Calculated properties

ordered SnS1.5Se0.25Te0.25 (P3m1), Al substituting for Sn (AlSn) (site 4 of 4), 1 of 16 replaced / optB88-vdW (remark: doubtful: it includes the strain energy of another functional's geometry) / substitution energy -1.39 eV
ordered Ge0.4375Si0.5625 (Cm), neutral missing Si atom (VSi) (site 1 of 9), 48 atoms/cell / DD-RSH-CAM (remark: doubtful) / net spin moment of the cell 2 μB
KRbS (Pnma), (010)-oriented surface, 9.9-Å-thick slab / r²SCAN+D4+SOC / ionization energy 3.20 eV
Hg2BeTe3 (Cmc21), (100)-oriented surface, 6.5-Å-thick slab / HSE06 / mean distance to the nearest neighbour 2.558 Å / distance between the film's outermost nuclei 4.300 Å / shortest distance between two atoms 2.450 Å
KBr2Cl (Cm), Te substituting for Br (TeBr) (3-fold site), 1 of 16 replaced / DD-r²SCANH (remark: doubtful) / calculated widest gap near the Fermi level 2.811 eV
filled β-Mn-type Pd2Mo3N, (001)-oriented surface, 10.2-Å-thick slab / r2SCAN / work function 4.31 eV
Sn7Ir5 (I4mm), Bi substituting for Sn (BiSn) (site 1 of 3), 1 of 21 replaced / r2SCAN / lattice constant a 8.590 Å / lattice constant c 6.524 Å / mean distance from the doped site to its 5 nearest neighbours 2.766 Å / change in volume per atom 0.625 %
ZrSe2Br2 (P-1) / HSEsol (remark: doubtful) / mean electron mass 1.91 m_e
Pt3Co (Pm-3m) / N12 / density of states within about 0.4 eV of the Fermi level 1.330 states/eV per atom / spin polarisation near the Fermi level -42.56 % / largest spin moment on one atom 1.757 μB; vs measured: ordered moment = 1.64 μB (Cu3Au type, for Co, atomically ordered)
HgPd5P (P4/mmm), Au substituting for Hg (AuHg), 1 of 4 replaced / optB88-vdW (remark: doubtful: it includes the strain energy of another functional's geometry) / substitution energy 0.35 eV
MgTe, (010) surface slab, around 14 angstroms thick, outermost tellurium swapped out for selenium / HSE12 / calculated band gap 3.14 eV
Fe2Pd8Sb (C2/m), (100) surface, 6.7 Å film / r2SCAN / density of states within about 0.2 eV of the Fermi level 0.578 states/eV per atom / largest spin moment on one atom 3.598 μB
Hf2Zr6SiCN4 (C2) / mBEEF (remark: doubtful: it includes the strain energy of another functional's geometry) / energy of formation -1.18 eV/atom
In5Co2Zr2Hf2 (P2/m), neutral In-on-Hf antisite (InHf), 33-atom supercell, referenced to the pure elements / r²SCAN+rVV10 / defect formation energy 1.47 eV
Fe2Co3Ge (P-3m1), (10-10) surface, 3.4 Å film / HISS (remark: doubtful: the result may have an error that comes from the set-up or the analysis) / largest spin moment on one atom 3.259 μB
Sc2Se3 (R-3m) / rVV10 / volume 24.7 Å³/atom